Relaxed structures from a DFT study of the reaction Si2Cl6* → 2 SiCl3* on Si-terminated tetragonal MoSi2(112) precovered with 3.0 (Cp) per nm²

They can include metastable forms and reference structures, such as a clean host or a free molecule. Learned potentials proposed many of the starting structures, and made any amorphous part.

A slab (C25H25Mo32Si80), relaxed in rev-vdW-DF2 with the first 64 atoms held:
162
Lattice="12.8556 0 0 -0.0108 12.8556 0 0 0 30" pbc="T T F"
Si 0.033 0.033 6
Si 6.461 0.033 6
Si 3.244 3.247 6
Si 9.672 3.247 6
Si 0.028 6.461 6
Si 6.456 6.461 6
Si 3.239 9.675 6
Si 9.667 9.675 6
Si 4.03 0.817 6.673
Si 10.458 0.817 6.673
Si 0.814 4.031 6.673
Si 7.242 4.031 6.673
Si 4.025 7.245 6.673
Si 10.453 7.245 6.673
Si 0.808 10.459 6.673
Si 7.236 10.459 6.673
Mo 1.63 1.631 7.321
Mo 8.058 1.631 7.321
Mo 4.841 4.845 7.321
Mo 11.269 4.845 7.321
Mo 1.624 8.059 7.321
Mo 8.052 8.059 7.321
Mo 4.836 11.273 7.321
Mo 11.263 11.273 7.321
Si 5.657 2.445 7.968
Si 12.085 2.445 7.968
Si 2.44 5.659 7.968
Si 8.868 5.659 7.968
Si 5.652 8.873 7.968
Si 12.079 8.873 7.968
Si 2.435 12.087 7.968
Si 8.863 12.087 7.968
Si 0.015 0.015 8.641
Si 6.443 0.015 8.641
Si 3.226 3.229 8.641
Si 9.654 3.229 8.641
Si 0.01 6.443 8.641
Si 6.438 6.443 8.641
Si 3.221 9.657 8.641
Si 9.649 9.657 8.641
Mo 4.042 0.829 9.289
Mo 10.47 0.829 9.289
Mo 0.826 4.043 9.289
Mo 7.253 4.043 9.289
Mo 4.037 7.257 9.289
Mo 10.465 7.257 9.289
Mo 0.82 10.471 9.289
Mo 7.248 10.471 9.289
Si 1.642 1.643 9.937
Si 8.069 1.643 9.937
Si 4.853 4.857 9.937
Si 11.281 4.857 9.937
Si 1.636 8.071 9.937
Si 8.064 8.071 9.937
Si 4.847 11.285 9.937
Si 11.275 11.285 9.937
Si 5.639 2.427 10.609
Si 12.066 2.427 10.609
Si 2.422 5.641 10.609
Si 8.85 5.641 10.609
Si 5.633 8.855 10.609
Si 12.061 8.855 10.609
Si 2.417 12.069 10.609
Si 8.845 12.069 10.609
Mo 0.008 6.447 11.247
Mo 6.447 6.439 11.231
Mo 9.653 9.657 11.242
Mo 0.018 0.016 11.26
Mo 6.448 0.013 11.268
Mo 3.223 3.223 11.257
Mo 9.655 3.236 11.262
Mo 3.22 9.651 11.254
Si 0.753 4.088 11.847
Si 4.034 0.846 11.9
Si 10.466 0.811 11.879
Si 7.258 4.017 11.878
Si 10.446 7.223 11.855
Si 4.018 7.256 11.869
Si 0.802 10.445 11.866
Si 7.232 10.454 11.87
Si 1.653 1.496 12.625
Si 4.842 4.84 12.564
Si 8.072 8.082 12.725
Si 8.043 1.634 12.763
Si 11.3 4.834 12.811
Si 1.627 8.06 12.77
Si 4.845 11.278 12.76
Si 11.28 11.273 12.777
Mo 2.441 5.651 13.115
Mo 5.633 8.84 13.129
Mo 12.041 8.832 13.132
Mo 2.425 12.027 13.138
Mo 8.841 12.054 13.14
Mo 5.631 2.424 13.154
Mo 12.067 2.393 13.165
Mo 8.823 5.625 13.181
Si 6.491 6.53 13.797
Si 3.296 9.64 13.848
Si 9.691 9.692 13.825
Si 6.502 0.01 13.875
Si 9.658 3.261 13.857
Si 0.109 6.405 13.883
Si 0.039 12.839 13.869
Si 1.513 3.437 14.036
Si 10.483 7.159 14.313
Si 0.904 10.267 14.45
Si 4.1 0.703 14.467
Si 10.331 0.842 14.457
Si 3.888 3.793 14.534
Si 6.913 4.18 14.499
Si 4.111 7.006 14.459
Si 7.303 10.303 14.47
C 4.59 4.699 16.138
C 6.136 4.521 16.297
C 4.352 6.236 16.27
C 3.914 0.581 16.408
H 1.662 0.853 16.38
C 10.44 1.104 16.448
H 0.393 8.864 16.357
H 7.525 8.879 16.363
C 0.745 9.909 16.384
C 7.4 9.978 16.398
H 3.927 12.333 16.496
H 12.641 1.652 16.561
C 11.608 1.981 16.631
H 11.607 10.988 16.576
H 8.245 1.629 16.676
C 9.28 1.969 16.704
C 2.608 1.16 16.819
H 3.43 6.47 16.827
H 5.155 10.121 16.783
H 10.443 0.085 16.852
C 9.731 3.254 16.922
C 11.169 3.262 16.871
H 6.38 3.631 16.901
C 6.587 5.812 16.882
C 5.605 6.741 16.889
H 9.542 10.54 16.904
C 12.633 10.895 16.929
H 11.797 4.146 16.975
H 4.095 4.199 16.986
H 9.108 4.131 17.089
H 2.89 9.551 17.055
C 6.157 10.44 17.068
C 8.485 10.684 17.116
H 7.614 5.998 17.206
H 5.722 7.769 17.233
C 1.979 10.138 17.168
H 5.969 1.058 17.257
C 4.9 1.26 17.28
C 2.818 2.067 17.815
C 0.406 11.648 17.878
C 1.768 11.172 18.032
C 6.491 11.336 18.039
C 4.241 2.118 18.109
C 7.936 11.492 18.067
H 2.052 2.662 18.314
H 12.827 12.482 18.43
H 2.497 11.594 18.723
H 5.795 11.869 18.686
H 8.48 12.149 18.746
H 4.699 2.756 18.866
